Crystal	Space group	System	Theory	Remark	Energy of substitution [eV]
lithium silver aluminum sulfide LiAgAl<sub>2</sub>S<sub>4</sub>	No. 82	phosphorus-on-sulfur substitution, substituted fraction x = 1/16	HSE	-	2.64
Ta<sub>2</sub>NbSiC<sub>4</sub>	No. 156	phosphorus-on-carbon substitution (next to 1 Nb and 3 Ta), substituted fraction x = 1/16	r2SCAN+SOC	doubtful: it includes the strain energy of another functional's geometry	0.79
chalcopyrite-type CuPN<sub>2</sub>	-	bismuth-on-phosphorus substitution, substituted fraction x = 1/8	optB88-vdW	doubtful: it includes the strain energy of another functional's geometry	5.69
barium palladium gold germanide Ba<sub>2</sub>Pd<sub>4</sub>AuGe<sub>3</sub>	No. 115	mercury-on-gold substitution, substituted fraction x = 1/4	PET-MAD-S 1.6 (machine-learned potential)	-	-0.09
Pb<sub>3</sub>Sn<sub>2</sub>S<sub>4</sub>Se	No. 5	germanium-on-lead substitution (site 3 of 3), substituted fraction x = 1/15	r2SCAN+SOC	doubtful: it includes the strain energy of another functional's geometry	0.68
MgCd<sub>2</sub>STe<sub>2</sub>	No. 156	vanadium-on-cadmium substitution (next to 3 S and 1 Te), substituted fraction x = 1/8	MACE-MPA-0 (machine-learned potential)	-	1.23
hafnium platinum silicide HfPtSi	No. 62	silver-on-hafnium substitution, substituted fraction x = 1/8	HSE	-	3.43
NbCu2NdBa2O8	P4/mmm	substitutional K impurity at the Ba site (K_Ba), 1 in 4	SevenNet-0 (machine-learned potential)	-	3.34
Ba<sub>4</sub>SeTe<sub>3</sub>	No. 65	antimony-on-selenium substitution, substituted fraction x = 1/4	r²SCAN	-	3.10
chalcopyrite copper aluminum disulfide	-	platinum-on-aluminum substitution, substituted fraction x = 1/8	r²SCAN	-	3.82
Magnéli phase Ti<sub>5</sub>O<sub>9</sub>	-	indium-on-titanium substitution (site 1 of 6), substituted fraction x = 1/10	GGA-PBEsol	-	4.10
MoPd<sub>2</sub> intermetallic	No. 139	indium-on-palladium substitution, substituted fraction x = 1/18	MACE-MPA-0 (machine-learned potential)	-	-0.15
lanthanum cobalt phosphide LaCo<sub>5</sub>P<sub>3</sub>	No. 63	chlorine-on-phosphorus substitution (6-fold site), substituted fraction x = 1/12	BLYP	doubtful: it includes the strain energy of another functional's geometry	2.87
Y<sub>4</sub>SiGeS<sub>2</sub>	No. 119	phosphorus-on-germanium substitution, substituted fraction x = 1/4	PET-MAD-S 1.6 (machine-learned potential)	-	-1.81
beta-indium monoselenide	No. 194	scandium-on-indium substitution, substituted fraction x = 1/16	vdW-DF2	doubtful: it includes the strain energy of another functional's geometry	-2.07
Cs2Na3LiAs2	Pm	Pb substituting for Na (next to 3 As, 1 Li and 2 Na), 1 in 12	GGA-PBEsol	-	0.66